Computed values

| Compound | Space group | System | Theory | Remark | Transition level (+1/-1) above E$_{v}$ [eV] | d(E$_{T}$ − E$_{V}$)/dp, +1/-1 level [meV/GPa] | Pressure coefficient of the depth of the (+1/-1) charge transition level below the conduction band edge [meV/GPa] |
|---|---|---|---|---|---|---|---|
| hafnium(IV) oxide (HfO$_{2}$) | Pca2$_{1}$ | Si-N pair (Si$_{\mathrm{Hf}}$–N$_{\mathrm{O}}$), ground-state structure at each charge state q | DD-r2SCAN | its two charges lie on unlike sites or axes; not checked against measurements | 2.69 | 6 | 5 |